crystal  space group  method  remark  mean separation ⟨d⟩ between iodine and its 3 closest neighbors [Å]
K2O6ICl  Pm, monoclinic  DFT (PBEsol)  doubtful  1.820